Computed values

Ba2Sn3O8 in C2/m, No. 12 was studied in HSE, where its formation energy equals -2.11 eV/atom.
Within MACE-MPA-0+D3(BJ) (machine-learned potential), MgZnSe2 in P-6m2 is found to have a volume of 23.1 Å³/atom.
Bismuth incorporated on the lead sublattice in YCuPbS3 in Pnma, No. 62 (1 out of 8) was studied in GGA-PBEsol (remark: doubtful), where its net spin magnetization integrated over the cell equals 0.336 μ_B and its maximum local spin moment equals 0.082 μ_B.
MnCd7As16 in C2, No. 5 (small pair separation) was studied in GGA-PBEsol, where its calculated gap between the highest occupied and lowest unoccupied levels equals 0.065 eV.
Within HSE, oxygen incorporated on the nitrogen sublattice (next to 6 Ti) in VTiCN in R3m, No. 160 (1 out of 8) is found to have a substitutional energy of -1.61 eV.
Within MACE-MPA-0 (machine-learned potential), Ga substituting for Si (site 3 of 8) in Si8CGe7 in Pm (1 in 16) is found to have a substitutional energy of 0.21 eV.
Within HSE, Cs2AgF4 in I4/mmm, No. 139 is found to have a calculated bandgap energy of 0.00 eV. Measurements on Cs2AgF4 (phase not stated) find an optical gap of 2.2 eV (optical absorption).
Sc2SbTe in R3m, No. 160 was studied in HSE, where its average DOS within approximately ±0.2 eV of the Fermi level equals 0.522 states/eV per atom and its mean Fermi speed equals 4.090 10⁵ m/s.
The (110) surface of Fe3Co2Ni in P4mm (3.5 Å film) was studied in GGA-PBEsol, where its avg. NN distance r_NN equals 2.370 Å, its separation of the film's two opposite outermost atomic planes equals 1.891 Å and its shortest interatomic contact equals 2.297 Å.
a MgCu2Zn4(100) slab in I4/mmm, No. 139 (d_slab = 9.5 Å) was studied in HSE12s (remark: doubtful), where its average DOS within approximately ±0.2 eV of the Fermi level equals 0.211 states/eV per atom.
Bi substituting for Si (6-fold site) in BaSi4O9 in P-6c2 (1 in 8) was studied in mBJ, where its R at 589 nm equals 7.132 %, its n(589 nm) equals 1.729, its extinction coefficient k at 589 nm equals 0.007, its n(193 nm) equals 1.802 and its extinction coefficient k at 193 nm equals 0.337.
a Ta6Nb5(100) slab in C2/m, No. 12 (d_slab = 5.9 Å) was studied in r2SCAN+rVV10, where its calculated bandgap energy equals 0.00 eV.
Al7P3As4 in R3m, No. 160 was studied in r²SCAN, where its cell length a equals 3.954 Å and its c equals 67.82 Å.
Within r²SCAN, Sb substituting for Te (site 1 of 6) in MgCd3Hg2Te6 in P1 (1 in 12) is found to have a substitutional energy of 1.87 eV.
Within r2SCAN-L, Sc substituting for Cu (site 1 of 2) in Cu2ZnSnS4 in I-4 (1 in 8) (remark: doubtful: it includes the strain energy of another functional's geometry) is found to have a substitutional energy of -1.49 eV.
A neutral Fe vacancy in ScFe2CP in Cmcm (30-atom cell, from the pure elements) was studied in LDA (remark: doubtful: it includes the strain energy of another functional's geometry), where its formation enthalpy equals 2.94 eV.